Computed values

Q: What does r2SCAN molecular dynamics give for the recoil ejection of CuBr from the surface of surface obtained by adding 4.6 Br atoms per nm² to bare Cu(111) (outward-normal kick to the whole CuBr group incl. shared ligands, 9 Cu-Cu and 2 Br-Cu bonds to the surface, Cu 2.02 Å below the highest atom, 0.66 nm² cell, 0 K, single trajectory at 5.127 eV recoil)?
A: The kinetic energy of the CuBr centre-of-mass motion normal to the surface after 22.05 fs is 4.48 eV, the kinetic energy of the CuBr centre-of-mass motion normal to the surface after 43.8 fs is 3.67 eV, the kinetic energy of the CuBr centre-of-mass motion normal to the surface after 66.62 fs is 2.85 eV, the kinetic energy of the CuBr centre-of-mass motion normal to the surface after 93.24 fs is 2.05 eV, the kinetic energy of the CuBr centre-of-mass motion normal to the surface after 128.9 fs is 1.27 eV and the kinetic energy of the CuBr centre-of-mass motion normal to the surface after 168.9 fs is 0.70 eV.